GeO2 (Ama2) / mBJ / median energy of optical excitations 13.49 eV
Y2ScTiO6 (R-3) / GW (G0W0 from HSE06) / median energy of optical excitations 10.43 eV
InNbO4 (P2/c) / LAK / median energy of optical excitations 7.232 eV
Pb4GeS5 (I4), -0.8% biaxial strain in the (001) plane / r²SCAN / median energy of optical excitations 3.235 eV / energy difference ΔE with respect to the unstrained lattice 1.650 meV atom⁻¹ / mean in-plane stress (negative in compression) -1.173 GPa
MgPb3S2SeTe (I4mm) / r²SCAN / median energy of optical excitations 3.287 eV
Sb2SO6 (Ccce), on the lattice of Sb2SeO6 / Hartree-Fock / median energy of optical excitations 14.45 eV
CuAu-type CuInS2, -0.8% biaxial strain in the (001) plane / r²SCAN / median energy of optical excitations 4.605 eV / energy difference ΔE with respect to the unstrained lattice 0.776 meV atom⁻¹ / mean in-plane stress (negative in compression) -0.668 GPa
SiH4 (C2/c), at 2 GPa / HSE06+BSE / median energy of optical excitations 7.162 eV
K2HfHF5 (Amm2), at 4 GPa / r²SCAN / median energy of optical excitations 12.64 eV
N (Immm), at 3 GPa / LAK / median energy of optical excitations 11.73 eV
ZnGeP2 (Pmn2_1) / HSE06 / median energy of optical excitations 4.859 eV / energy difference ΔE with respect to the I-42d ordered configuration 72.40 meV atom⁻¹
18R-ZnS / PBEsol / median energy of optical excitations 6.153 eV